Simulation summary

Within DFT (PBEsol), the band of the Si-O stretch of OH bonded to Si (mixed with the bend of OH bonded to Si; motion of the slab's own bonds; 7 modes per cell) at the reacting site before the step O-SiMe3* + BCl3 → O-BCl2* + SiMe3Cl (earlier: SiMe3(NMe2) binds at O-H and loses NMe2 as HNMe2) on Q³ α-cristobalite SiO2(101) surface (4.9 SiOH nm⁻²) (1.6 nm² per periodic cell) is found to have an avg. bond length (stretching bonds) of 1.641 Å.